DFT results

Task: estimate the r2SCAN+U result for NpNiYO$_{6}$ (P-31c).
Answer: Ni-site μ$_{spin}$ magnitude (incl. SOC) 1.66 μB

Q: What does r2SCAN+rVV10 give for C$_{12}$H$_{24}$AgI$_{3}$S$_{6}$ (C2/m)?
A: The I 5p orbital occupancy per atom is 5.2 and the I 5p-band center vs. VBM (occupied states) is -2.27 eV.